B1 ClCs, (110) facet, 4.9 Å slab; hybrid DFT (HSE06); computed minimum vertical band gap 5.543 eV; vs measured: bulk ClCs (Pm-3m): band gap = 8.1 eV